DFT results

r²SCAN + a Boltzmann size-effect model run on AlB2-type MgB2 (space group P6/mmm), (10-10) top surface, current along [-12-10], single crystal with fully diffuse surfaces (remark: not checked against measurements; its bulk resistivity comes from a calculation that missed its lab check) finished: line resistivity at 295 K (5 nm CD, aspect ratio 1) = 23.9 micro-ohm cm, line resistivity at 295 K (10 nm CD, aspect ratio 1) = 15.9 micro-ohm cm, line resistivity at 295 K (20 nm CD, aspect ratio 1) = 11.3 micro-ohm cm
r²SCAN + spin-orbit coupling + a Boltzmann size-effect model run on LaCu2 (space group P6/mmm), averaged over orientations, single crystal with fully diffuse surfaces (remark: not checked against measurements; its bulk resistivity comes from a calculation that missed its lab check) finished: line resistivity at 295 K (5 nm CD, aspect ratio 1) = 44.0 micro-ohm cm, line resistivity at 295 K (10 nm CD, aspect ratio 1) = 31.7 micro-ohm cm, line resistivity at 295 K (20 nm CD, aspect ratio 1) = 25.7 micro-ohm cm, line resistivity at 295 K (50 nm CD, aspect ratio 1) = 22.3 micro-ohm cm
r²SCAN + a Boltzmann size-effect model run on bcc Ta, (001) top surface, current along [100], single crystal with fully diffuse surfaces (remark: not checked against measurements) finished: line resistivity at 295 K (5 nm CD, aspect ratio 1) = 23.1 micro-ohm cm, line resistivity at 295 K (10 nm CD, aspect ratio 1) = 18.3 micro-ohm cm, line resistivity at 295 K (20 nm CD, aspect ratio 1) = 16.0 micro-ohm cm
r²SCAN + a Boltzmann size-effect model run on CaCo2Si2 (space group I4/mmm), (110) top surface, current along [1-10], single crystal with fully diffuse surfaces (remark: not checked against measurements; its bulk resistivity comes from a calculation that missed its lab check) finished: line resistivity at 295 K (5 nm CD, aspect ratio 1) = 51.2 micro-ohm cm, line resistivity at 295 K (10 nm CD, aspect ratio 1) = 32.6 micro-ohm cm, line resistivity at 295 K (20 nm CD, aspect ratio 1) = 23.1 micro-ohm cm
PBEsol + a Boltzmann size-effect model run on NbRh (space group Pmma), (111) top surface, current along [01-1], single crystal with fully diffuse surfaces (remark: not checked against measurements; its bulk resistivity comes from a calculation that missed its lab check; the lattice has imaginary phonons at 295 K in one or more functionals) finished: line resistivity at 295 K (5 nm CD, aspect ratio 1) = 40.6 micro-ohm cm, line resistivity at 295 K (10 nm CD, aspect ratio 1) = 33.5 micro-ohm cm, line resistivity at 295 K (20 nm CD, aspect ratio 1) = 30.1 micro-ohm cm
r²SCAN + a Boltzmann size-effect model run on Zr3Al (space group Pm-3m), averaged over orientations, single crystal with fully diffuse surfaces (remark: not checked against measurements; its bulk resistivity comes from a calculation that missed its lab check) finished: line resistivity at 295 K (5 nm CD, aspect ratio 1) = 63.7 micro-ohm cm, line resistivity at 295 K (10 nm CD, aspect ratio 1) = 49.1 micro-ohm cm, line resistivity at 295 K (20 nm CD, aspect ratio 1) = 42.1 micro-ohm cm, line resistivity at 295 K (50 nm CD, aspect ratio 1) = 38.3 micro-ohm cm
r²SCAN + a Boltzmann size-effect model run on LaNi2Si (space group R-3m), averaged over orientations, single crystal with fully diffuse surfaces (remark: not checked against measurements; its bulk resistivity comes from a calculation that missed its lab check) finished: line resistivity at 295 K (5 nm CD, aspect ratio 1) = 55.9 micro-ohm cm, line resistivity at 295 K (10 nm CD, aspect ratio 1) = 39.3 micro-ohm cm, line resistivity at 295 K (20 nm CD, aspect ratio 1) = 31.0 micro-ohm cm, line resistivity at 295 K (50 nm CD, aspect ratio 1) = 26.3 micro-ohm cm
r²SCAN + a Boltzmann size-effect model run on AuCu3-type YSn3 (space group Pm-3m), (110) top surface, current along [001], single crystal with fully diffuse surfaces (remark: not checked against measurements; its bulk resistivity comes from a calculation that missed its lab check; the phonons aren't converged) finished: line resistivity at 295 K (5 nm CD, aspect ratio 1) = 47.4 micro-ohm cm, line resistivity at 295 K (10 nm CD, aspect ratio 1) = 37.3 micro-ohm cm, line resistivity at 295 K (20 nm CD, aspect ratio 1) = 32.4 micro-ohm cm
RPBE + a Boltzmann size-effect model run on CaNi2Si2 (space group I4/mmm), averaged over orientations, single crystal with fully diffuse surfaces (remark: not checked against measurements; its bulk resistivity comes from a calculation that missed its lab check) finished: line resistivity at 295 K (5 nm CD, aspect ratio 1) = 33.1 micro-ohm cm, line resistivity at 295 K (10 nm CD, aspect ratio 1) = 23.2 micro-ohm cm, line resistivity at 295 K (20 nm CD, aspect ratio 1) = 18.3 micro-ohm cm, line resistivity at 295 K (50 nm CD, aspect ratio 1) = 15.5 micro-ohm cm
r²SCAN + a Boltzmann size-effect model run on B2 NiAl (space group Pm-3m), (111) top surface, current along [10-1], single crystal with fully diffuse surfaces (remark: not checked against measurements; its bulk resistivity comes from a calculation that missed its lab check) finished: line resistivity at 295 K (5 nm CD, aspect ratio 1) = 22.3 micro-ohm cm, line resistivity at 295 K (10 nm CD, aspect ratio 1) = 13.9 micro-ohm cm, line resistivity at 295 K (20 nm CD, aspect ratio 1) = 9.66 micro-ohm cm
r²SCAN + a Boltzmann size-effect model run on SrNi3Ge2 (space group P63/mmc), (11-20) top surface, current in that plane and perpendicular to [1-100], single crystal with fully diffuse surfaces (remark: not checked against measurements; its bulk resistivity comes from a calculation that missed its lab check) finished: line resistivity at 295 K (5 nm CD, aspect ratio 1) = 627 micro-ohm cm, line resistivity at 295 K (10 nm CD, aspect ratio 1) = 406 micro-ohm cm, line resistivity at 295 K (20 nm CD, aspect ratio 1) = 294 micro-ohm cm
r²SCAN + a Boltzmann size-effect model run on D022 Al3Ti, (100) top surface, current in that plane and perpendicular to [010], single crystal with fully diffuse surfaces, D022 structure (remark: not checked against measurements; its bulk resistivity comes from a calculation that missed its lab check) finished: line resistivity at 295 K (5 nm CD, aspect ratio 1) = 35.1 micro-ohm cm, line resistivity at 295 K (10 nm CD, aspect ratio 1) = 23.2 micro-ohm cm, line resistivity at 295 K (20 nm CD, aspect ratio 1) = 16.7 micro-ohm cm
r²SCAN + a Boltzmann size-effect model run on C16 CuAl2, (110) top surface, current along [001], single crystal with fully diffuse surfaces (remark: not checked against measurements; its bulk resistivity comes from a calculation that missed its lab check) finished: line resistivity at 295 K (5 nm CD, aspect ratio 1) = 17.9 micro-ohm cm, line resistivity at 295 K (10 nm CD, aspect ratio 1) = 11.8 micro-ohm cm, line resistivity at 295 K (20 nm CD, aspect ratio 1) = 8.58 micro-ohm cm
r²SCAN + a Boltzmann size-effect model run on Al3Ir (space group P63/mmc), (0001) top surface, current along [11-20], single crystal with fully diffuse surfaces (remark: not checked against measurements; its bulk resistivity comes from a calculation that missed its lab check; the lattice has imaginary phonons at 295 K in one or more functionals) finished: line resistivity at 295 K (5 nm CD, aspect ratio 1) = 113 micro-ohm cm, line resistivity at 295 K (10 nm CD, aspect ratio 1) = 70.5 micro-ohm cm, line resistivity at 295 K (20 nm CD, aspect ratio 1) = 47.3 micro-ohm cm
r²SCAN + a Boltzmann size-effect model run on CsCl-type RuSi (space group Pm-3m), (111) top surface, current along [10-1], single crystal with fully diffuse surfaces (remark: not checked against measurements; its bulk resistivity comes from a calculation that missed its lab check) finished: line resistivity at 295 K (5 nm CD, aspect ratio 1) = 41.1 micro-ohm cm, line resistivity at 295 K (10 nm CD, aspect ratio 1) = 22.8 micro-ohm cm, line resistivity at 295 K (20 nm CD, aspect ratio 1) = 13.6 micro-ohm cm
r²SCAN + a Boltzmann size-effect model run on γ-TiCu, (101) top surface, current along [010], single crystal with fully diffuse surfaces (remark: not checked against measurements; its bulk resistivity comes from a calculation that missed its lab check) finished: line resistivity at 295 K (5 nm CD, aspect ratio 1) = 34.4 micro-ohm cm, line resistivity at 295 K (10 nm CD, aspect ratio 1) = 25.1 micro-ohm cm, line resistivity at 295 K (20 nm CD, aspect ratio 1) = 20.4 micro-ohm cm